DFT results

According to PBE+D3(BJ), a neutral Sb interstitial in Sb2Se2Te (R3m) (under +2% of biaxial strain in the (0001) plane, 35-atom cell) has a maximum host-atom displacement of 1.199 Å.

At the DFT (PBEsol) level, a V_O (q = 0) center (site 1 of 2) in tetragonal SrCaAu₄O₈ (I-4) (supercell size: 28 atoms) shows a maximum host-atom displacement of 0.329 Å.

At the rev-vdW-DF2 level, a Hᵢ (q = 0) center in trigonal Sc₂Ge₂Te₅ (P-3m1) (supercell size: 36 atoms) shows a maximum host-atom displacement of 0.120 Å.

According to DFT (PBE), a neutral O vacancy in Mg2SiO4 (Fd-3m) (56-atom cell) has a maximum host-atom displacement of 0.082 Å.

At the DFT (PBEsol) level, a Hᵢ (q = 0) center in tetragonal zinc sulfide (P4₂/mnm) (supercell size: 32 atoms) shows a maximum host-atom displacement of 0.732 Å.

At the DFT (PBE) level, a V_O (q = 0) center (site 2 of 2) in tetragonal HfZrGe₂O₈ (I-4) (supercell size: 24 atoms) shows a maximum host-atom displacement of 0.320 Å.

At the DFT (PBEsol) level, a Liᵢ (q = 0) center in monoclinic Ga₆P₃AsSb₂ (Pm) (supercell size: 24 atoms) shows a maximum host-atom displacement of 0.121 Å.

At the DFT (PBE) level, a V_Ga (q = 0) center (4-fold site) in trigonal GaAlNAs (P3m1) (supercell size: 32 atoms) shows a maximum host-atom displacement of 0.403 Å.

According to DFT (PBE), a Hᵢ (q = 0) center in orthorhombic ordered Sn₀.₂₅Ge₀.₇₅O₂ (Cmmm) (supercell size: 24 atoms) has a maximum host-atom displacement of 0.292 Å.

At the DFT (PBE) level, a Naᵢ (q = 0) center in tetragonal sodium tetrafluoroaurate (I4/mcm) (supercell size: 24 atoms) shows a maximum host-atom displacement of 0.331 Å.

At the PBE+D3(BJ) level, a neutral O interstitial in H2CdO2 (P-3m1) (under -1.6% of biaxial strain in the (0001) plane (on the ordered crystal's own axes), 45-atom cell) shows a maximum host-atom displacement of 1.093 Å.

At the DFT (PBEsol) level, a neutral Ga interstitial in Ga3AsSb2 (P3m1) (24-atom cell) shows a maximum host-atom displacement of 0.141 Å.

According to PBE+D3(BJ), a neutral O interstitial in 2H-WSe2 (P63/mmc) (24-atom cell) has a maximum host-atom displacement of 0.097 Å.

According to DFT (PBE), a Siᵢ (q = 0) center in pyrite-type silicon diarsenide (Pa-3) (supercell size: 24 atoms) has a maximum host-atom displacement of 1.064 Å.

According to DFT (PBE), a Hᵢ (q = 0) center in orthorhombic MgLiN (Imm2) (24-atom supercell at -2.4% (110) epitaxial strain) has a maximum host-atom displacement of 0.051 Å.

According to DFT (PBE), a Gaᵢ (q = 0) center in rhombohedral ordered Ga₀.₅Al₀.₅P (R3m) (supercell size: 28 atoms) has a maximum host-atom displacement of 0.289 Å.

According to DFT (PBE), a neutral F interstitial in Ge7Si (P3m1) (32-atom cell) has a maximum host-atom displacement of 0.023 Å.

At the DFT (PBEsol) level, an Alᵢ (q = 0) center in tetragonal MgAl₂S₂Se₂ (I4₁md) (supercell size: 28 atoms) shows a maximum host-atom displacement of 1.731 Å.

According to r2SCAN meta-GGA, a V_Si (q = 0) center (site 3 of 4) in monoclinic SnSi₄C₂Ge₃ (Cm) (supercell size: 30 atoms) has a maximum host-atom displacement of 0.363 Å.

According to r2SCAN meta-GGA, a neutral C interstitial in TiVC2 (R-3m) (28-atom cell) has a maximum host-atom displacement of 0.484 Å.

According to PBE+D3(BJ), a Fᵢ (q = 0) center in CdI2-type platinum diselenide (supercell size: 27 atoms) has a maximum host-atom displacement of 0.178 Å.

According to r2SCAN meta-GGA, a Hᵢ (q = 0) center in hexagonal ordered Ta₀.₈Nb₀.₂N (P-6m2) (supercell size: 40 atoms) has a maximum host-atom displacement of 0.051 Å.

According to r2SCAN meta-GGA, a Hᵢ (q = 0) center in monoclinic potassium chromite (C2/m) (supercell size: 32 atoms) has a maximum host-atom displacement of 0.443 Å.

According to DFT (PBEsol), an Oᵢ (q = 0) center in orthorhombic lithium disilicate (Ccc2) (supercell size: 36 atoms) has a maximum host-atom displacement of 0.666 Å.